Task: estimate the PBEsol result for CuCdGaS3 (Cm) (remark: without LO-TO splitting).
Answer: ω_max(Γ) 366 cm^-1

Q: What does HSE12s give for a (10-10)-oriented Pt2PdTe6 surface (P-31m) (thickness t = 12.1 Å)?
A: The E_vac − E_F is 4.99 eV.

Q: What does MACE-MPA-0 (machine-learned potential) give for a neutral Se vacancy (site 1 of 4) in Cd3ZnSe4 (Pm) (32-atom cell, from the pure elements)?
A: The ΔE_f is 2.62 eV.

Task: estimate the HSE12s result for the (110) surface of RhCoZnAl (F-43m) (8.2 Å film) (remark: doubtful).
Answer: E_vac − E_F 4.69 eV

Task: estimate the r2SCAN+D3(BJ) result for the (100) surface of YB (Cmcm) (8.8 Å film).
Answer: electronic density of states near the Fermi level (within about 0.2 eV) 0.624 states/eV per atom

Q: What does vdW-DF3-opt1 give for Ag2WSe4 (I-42m)?
A: The directionally averaged hole effective mass (harmonic mean) is 0.681 m₀.

Task: estimate the HISS result for a (110)-oriented MgHfPtPd surface (F-43m) (thickness t = 6.8 Å).
Answer: calculated E_gap 0.00 eV

Q: What does SevenNet-0 (machine-learned potential) give for La2Ni3PtSi2Ge2 (I212121)?
A: The modulus of rigidity (Hill average) is 31.56 GPa, the E_VRH is 86.97 GPa, the ω_max(Γ) of the simulation cell is 307.4 cm^-1, the E_mix (ref. La2Ni3PtGe4 and La2Ni3PtSi4, both P-4m2) is -0.321 meV atom⁻¹, the Poisson's ratio (Voigt–Reuss–Hill average) is 0.378 and the polycrystalline longitudinal sound velocity is 4.442 km/s.